4H-silicon carbide, C_i–Sc_Si complex, 4H polytype, charge 0, Cs symmetry, atom: the defect's C, with 1 C, 1 Si and 1 Sc as neighbours | r2SCAN meta-GGA | highest local vibrational mode (LVM) frequency with only this atom allowed to move: 1288 1/cm | Einstein-oscillator wavenumber ν̃_E for one atom vibrating along its second-stiffest axis in an otherwise rigid lattice: 606 1/cm | single-atom vibrational frequency in the softest direction with all other atoms frozen: 408 1/cm
tetragonal molybdenum disilicide (space group I4/mmm, #139), Cd_Si | PBEsol on r2SCAN geometries (remark: not checked against measurements; may not be converged with the cell's size) | dissolution energy of Cd with elemental bulk Cd and Si as reference states: 2.72 eV
second transition state in the aqueous cleavage of the Si-N bond of Si(OH)3-N(SiH3)2 (a cluster model of silicon nitride) by acetic acid, 3 further explicit waters, etchant at 1 mol/L, associative path; at this point: Si-N breaks | B3LYP-D4/C-PCM | Si(central)–N(leaving) bond length: 2.435 Å | imaginary frequency (absolute value): 188 1/cm
β-Si3N4(0001) with 6.0 NH2 and 6.0 NH per nm², etch step (*N)2(*NH)Si(OH) + HF(g) + H2O(g) → (*N)2SiF(OH)···*NH2 + H2O(g) (HF adding across the Si-N back bond (to *NH), with H2O as the proton's relay), 1.50 nm² cell | HSE06-D3(BJ)//r2SCAN+rVV10 with a CCSD(T) cluster correction (remark: r2SCAN+rVV10 missed its lab check on barriers; a proton is already shared or passed in the adsorbed state) | barrier height above the first point on the reaction path: 1.48 eV
gaseous B(NCO)3, name: tris(isocyanato)borane | G0W0@ωB97X-D3(BJ)//ωB97X-D3(BJ) (remark: not checked against measurements) | EB of occupied level 8 (numbered from the HOMO, degenerate levels grouped): 22.3 eV | EB of occupied level 9 (numbered from the HOMO, degenerate levels grouped): 29.6 eV | EB of occupied level 10 (numbered from the HOMO, degenerate levels grouped): 30.2 eV | EB of occupied level 11 (numbered from the HOMO, degenerate levels grouped): 34.8 eV
bare rutile TiO2(110), ordered monolayer of the carboxylic acid C13H23F3O2 (R-COOH → RCOO* + H*, R = 12,12,12-trifluorododecyl, H* on a surface anion) | BEEF-vdW on rev-vdW-DF2 geometries (remark: not checked against measurements; sensitive to the slab's thickness; a small difference, which magnifies errors; at one density or more, not every molecule is bonded to the surface; at one density or more, protons moved, so the layer isn't quite the equation's product) | incremental reaction energy per added molecule (3.49 → 3.92 nm⁻², negative if exothermic): -1.7 eV
indium zinc oxide (amorphous, 2 In per 1 Zn), O atom (bonded to 3 In and 1 Zn; 3.83 Å from the defect) at an O vacancy holding one H (charge -1; as H on metal; the missing O was bonded to 3 In and 1 Zn; nearest metals In at 1.9 Å, In at 2.1 Å, In at 2.6 Å, Zn at 2.7 Å and In at 2.9 Å) | r2SCAN meta-GGA (remark: not checked against measurements; a learned potential made the glass; it may ionize in a larger cell; metals trap two of the electrons, and in HSE06 such forms are almost never as stable as charge +1; without the cell's charged background, about 0.2 eV higher per unit of positive charge; with the core hole its sign may differ) | O 1s binding energy shift in the initial-state approximation, relative to the O mean in the pristine film: 0.13 eV | initial-state O 1s core-level binding energy shift relative to the same atom in the defect-free structure: 0.16 eV
polar orthorhombic (Pca21) HfO2 with Sc on 3.12% of the cation sites and P on 3.12% of the cation sites, stress-free, one quasi-random Hf30ScPO64 cell, uniform polarization reversal through the tetragonal structure | HSE06 on r2SCAN+rVV10 geometries (remark: not checked against measurements; the tetragonal structure is distorted) | switching barrier Eb: 53.3 meV per formula unit
a single O adatom on monolayer MoTe2 | DFT (PBEsol) (remark: not checked against measurements) | E_ads (vs. isolated atom, negative = bound): -3.342 eV
F at the coincidence interface of Cu(001) with TiN(001), one solute atom per 0.83 nm², matched at 13:9 surface cells, rotated by 33.7°, TiN strained by 1.5% and 1.5% | DFT (PBEsol) (remark: the same calculation in r2SCAN missed its lab check; an idealized interface, with no sites tried inside the TiN) | Rice-Wang strengthening energy per solute atom (positive = strengthening, negative = embrittling), solute remaining on the TiN surface: -1.75 eV
gaseous GeMe3Et, name: ethyltrimethylgermane | G0W0@ωB97X-D3(BJ)//ωB97X-D3(BJ) | EB of occupied level 1 (numbered from the HOMO, degenerate levels grouped): 9.9 eV | EB of occupied level 2 (numbered from the HOMO, degenerate levels grouped): 10.4 eV | EB of occupied level 3 (numbered from the HOMO, degenerate levels grouped): 12.5 eV | EB of occupied level 4 (numbered from the HOMO, degenerate levels grouped): 12.9 eV | EB of occupied level 5 (numbered from the HOMO, degenerate levels grouped): 13.7 eV | EB of occupied level 6 (numbered from the HOMO, degenerate levels grouped): 14.1 eV
*CH3C(CH2)(CH3)NH2 → *CH3C(CH2)2NH2 + *H over Pt(111) | r2SCAN+rVV10//rev-vdW-DF2 (remark: the same calculation in rev-vdW-DF2 missed its lab check) | energy barrier for the surface reaction from the adsorbed initial state: 0.61 eV
Zn-doped rock-salt MgO (1 Zn replacing Mg in 16 formula units), stress-free, space group Im-3m | DFT (PBEsol) (remark: not checked against measurements) | calculated energy band gap: 4.22 eV
5-fold site on the GaF3(01-12) surface, reaction Ga* + 3 F* + Hdmae(g) → Ga vacancy + GaF2(dmae)(g) + HF(g) (dmae = 2-dimethylaminoethoxide) at a top Ga atom (originally bonded to 5 F), 2.01 nm² cell | rev-vdW-DF2//r2SCAN+rVV10 (remark: r2SCAN+rVV10 missed its lab check on which materials etch) | overall energy of reaction per atom etched: 2.78 eV
(Ba, Hf) co-substituted perovskite SrTiO3 (4 Ba on Sr sites and 4 Hf on Ti sites per 8 formula units), one quasi-random cell, stress-free, space group Cc, pseudocubic axes a ≤ b ≤ c, single domain at 0 K and fixed strain | DFT (PBEsol) (remark: the same calculation in r2SCAN+rVV10 missed its lab check; omits the quantum motion that keeps real SrTiO3 non-polar) | minimum eigenvalue of the total (electronic + ionic) dielectric tensor: 50.7 | middle eigenvalue of the static dielectric tensor: 50.8 | max. principal static k-value: 67.6
Si3Ge:Te (P-4m2, [Te] = 3.8×10²⁰ cm⁻³, 3.12% of Ge sites), ordered alloy, periodic array of neutral dopants, at the undoped r2SCAN lattice, no spin-orbit coupling | TASK on r2SCAN geometries (remark: the same calculation in HSE06 missed its lab check) | electron optical mass parallel to c for the rigid-band host at equal carrier concentration: 0.404 m_0 | optical mass tensor component normal to c for undoped host bands rigidly filled to the same electron density: 0.450 m_0
GaAs(110) surface carrying 22.2 adsorbed fluorine atoms per nm², with no adsorbates beforehand, 1.35 nm² cell | r2SCAN+rVV10 (remark: a rebuilt layer, which a real surface needn't reach) | avg. Bader partial charge prior to modification, surface Ga binding 5 added F: 0.68 e | mean net atomic charge (Bader) after modification, surface Ga with 5 added F neighbors: 2.01 e | starting mean length of the surviving Ga–As back bonds at surface Ga to which 5 added F will be bonded: 2.413 Å | avg. Ga-As back bond length, modified surface, intact bonds, surface Ga with 5 added F: 2.527 Å
In-Ga-Zn oxide (amorphous, 3:2:1 metal atomic ratio), H atom (neighbours Ga at 1.63 Å (which has 4 O), In at 1.84 Å (4 O); nearest O at 2.34 and 2.35 Å) at an O vacancy with one H 3.1 Å away (charge 0; as H on metal; the missing O was bonded to 2 In and 2 Ga; the metals nearest to the vacant site are Zn at 2.2 Å, In at 2.2 Å, In at 2.3 Å, In at 2.5 Å and Ga at 3.6 Å) | r2SCAN meta-GGA (remark: not checked against measurements; a learned potential made the glass; it may ionize in a larger cell; this form is never the stable one in HSE06) | isotropic hyperfine constant A_iso of ¹H: 30.6 MHz | principal ¹H hyperfine coupling constant of least magnitude: 29.5 MHz | principal value of A(¹H) with the second-largest magnitude: 30.1 MHz | largest-magnitude eigenvalue of the ¹H hyperfine matrix: 32.1 MHz
ZnO(0001) (wurtzite, hydroxylated, 5.6 bridging OH/nm²), surface Zn atom (bonded to 3 O, and to O of the adsorbate; 1.4 Å below the adsorbate-free surface's top heavy atom) beside the adsorbed product of the step O-InEt2* + H2O → O-InEt(OH)* + C2H6 (earlier: InEt3 binds at O-H and loses Et as C2H6), coverage 0.92 per nm² | r2SCAN on r2SCAN+rVV10 geometries (remark: the slab has an unscreened polarization field; the product may have lower forms) | ground-state Bader charge of Zn: 1.28 e | Bader charge on core-ionised Zn, counting the hole's positive charge: 1.88 e
Al(N(CH3)2)Cl2 adsorbed on Al-terminated NiAl(100) | rev-vdW-DF2 (remark: this method missed its lab check on binding energies) | harmonic Gibbs free energy of adsorption at 10 Pa and 200 °C: -1.65 eV | harmonic Gibbs free energy of adsorption at 10 Pa and 300 °C: -1.36 eV | harmonic Gibbs free energy of adsorption at 10 Pa and 400 °C: -1.08 eV
cubic rocksalt (B1) Al0.67Sc0.33N with calcium and silicon substituting 8.33% and 8.33% of the cations, respectively, stress-free, one quasi-random Al24Sc16Si4Ca4N48 cell | DFT (PBEsol) (remark: not checked against measurements) | unit-cell edge length a: 4.274 Å
ZrO2(001) (monoclinic, clean surface), ordered monolayer of the alcohol C4H10O (R-OH → RO* + H*, R = butyl, H* on a surface anion) | optB88-vdW on rev-vdW-DF2 geometries (remark: not checked against measurements; the surface may rebuild to a lower form; a small difference, which magnifies errors) | incremental reaction energy per added molecule (2.48 → 3.73 nm⁻², negative if exothermic): -2.3 eV
SiO2 on (001)-oriented Si, O atom (bonded to 2 Si at 1.61 to 1.63 Å with an angle of 152°; 3.2 Å from the defect's centre; 0.4 Å into the amorphous SiO2 from the interface) at a regular Si-Si bond with added H (charge +1; 0.1 Å into the Si from the interface) in a stack | r2SCAN ΔSCF on HSE06 geometries (remark: atoms' shifts narrowly missed their lab check; one small model of the interface; the passivant doesn't stay bonded at the defect; the named bond stays whole, and another breaks) | O 1s chemical shift relative to the same atom in the absence of the defect: 0.75 eV
polar o-phase (Pca21) Hf0.5Zr0.5O2 (011) film with 8 layers of metal ions and vacuum on both sides, polar axis c, Hf and Zr in alternate planes, 1×2 cell, with 3 × (OH⁻ added on the positive face and H⁺ added on the negative face) per 75 Å² cell | r2SCAN on r2SCAN+rVV10 geometries (remark: not checked against measurements; it may have no barrier to the lower form; sensitive to the arrangement of H; only metastable) | ΔE_vac (P+ surface minus P− surface): -0.18 eV
indium gallium oxide (amorphous, 2 In per 1 Ga), H atom (neighbours Ga at 1.57 Å (which has 3 O), In at 2.19 Å (5 O), In at 2.32 Å (5 O); nearest O at 2.40 and 2.58 Å) at an O vacancy holding one H (charge +1; as H on metal; the missing O was bonded to 2 In and 2 Ga; nearest metals In at 1.9 Å, Ga at 2.0 Å, In at 2.1 Å, Ga at 2.9 Å and Ga at 3.6 Å) | r2SCAN meta-GGA (remark: such values missed their lab check, which had only other elements; a learned potential made the glass; includes a lasting rearrangement of the glass) | electric quadrupole coupling constant C_Q of the ²H nucleus: 0.073 MHz | ηQ: 0.32
HI(ads) → H(ads) + I(ads) on Mo3Si(110) (Si termination) with 6.7 I nm⁻² preadsorbed, 1.35 nm² cell | optB88-vdW//rev-vdW-DF2 (remark: not checked against measurements) | reaction energy for separately adsorbed reactants and products: -0.12 eV
reaction Ru(C6H6)(chd)* → Ru(cyclo[CCHCHCHCHCH])(chd)* + H* on Al-terminated RuAl(100) precovered with 16.1 H per nm², 1.61 nm² cell, chd: 1,3-cyclohexadiene | rev-vdW-DF2 (remark: the barrier may be too high, as the path starts above the reactants' lowest state) | breaking C-H bond distance at the TS: 1.26 Å | transition-state imaginary-mode wavenumber with immobile slab atoms, sign dropped: 325 1/cm | net adsorbate charge at the transition state from Bader analysis: -0.92 e | ΔE_ZPE‡ for the forward reaction: -0.15 eV
a-In2O3, O atom (bonded to 3 In; 2.85 Å from the defect) at interstitial H (charge -1; as a hydroxyl; nearest metals In at 2.5 Å, In at 2.6 Å, In at 2.7 Å, In at 2.8 Å and In at 2.9 Å) | r2SCAN meta-GGA (remark: such values missed their lab check; a learned potential made the glass; it may ionize in a larger cell; metals trap two of the electrons, and in HSE06 such forms are almost never as stable as charge +1; includes a lasting rearrangement of the glass; the sign means little, as η is near 1) | electric quadrupole coupling constant C_Q of the O-17 nucleus: 4.58 MHz | ηQ: 0.95
cubic ruthenium monosilicide (space group Pm-3m, #221), Na_i | RPBE on r2SCAN geometries (remark: not checked against measurements; it pushes an atom of Si off its site) | Na defect formation energy (reference: elemental bulk Na): 7.19 eV
the reaction NH3* → NH2* + H* on Si/Ti-terminated C54-TiSi2(131) (axes a < b < c) | optB88-vdW//rev-vdW-DF2 (remark: the same calculation in rev-vdW-DF2 missed its lab check) | energy barrier for the surface reaction from the adsorbed initial state: 1.05 eV | transition-state energy referenced to the vapor-phase reactant: -0.42 eV
tetragonal TiAlN2 (space group I41/amd, #141), He_i, another low site, He next to 1 Al and 2 N, 0.95 Å from the nearest ideal Al site | r2SCAN meta-GGA (remark: rough, from a coarse k-mesh) | trace of the relaxation volume tensor: 8.0 Å^3
gaseous BH2Et, name: ethylborane | G0W0@ωB97X-D3(BJ)//ωB97X-D3(BJ) (remark: not checked against measurements) | EB of occupied level 8 (numbered from the HOMO, degenerate levels grouped): 20.9 eV | EB of occupied level 9 (numbered from the HOMO, degenerate levels grouped): 24.4 eV